Simulation summary

| Formula | System | Theory | Remark | log10 of the first-order pre-exponential factor for reaction of the adsorbed species in s⁻¹ at 250 °C | log10 k_fwd (k_fwd in s⁻¹, adsorbed reactant) at 250 °C |
|---|---|---|---|---|---|
| bare TiN(100) | reaction Hf(MeCp)2Me2 → C14H19Hf* + H* (by C-H scission, with the H going to the surface's N; Hf(MeCp)2Me2 = dimethylbis(methylcyclopentadienyl)hafnium), 1.78 nm² cell, gas at 10 Pa | transition-state theory on r²SCAN+rVV10 | this method missed its lab check on sticking probabilities; with estimated vibrations | 12.3 | 2.1 |
| clean (111) facet of Cu | reaction [C6H5N]H* + HfCp(OMe)3 → [C6H5N]Hf(C5H5)(OMe)2* + MeOH (HfCp(OMe)3 = (cyclopentadienyl)trimethoxohafnium) at a full inhibitor layer of aniline (bound by aniline → C6H6N* + ½ H2; 5.4 per nm²), less one molecule per cell,, 1.48 nm² periodic slab, gas held at 10 Pa | transition-state theory on r²SCAN+rVV10 | not checked against measurements; with estimated vibrations | 10.5 | -14.1 |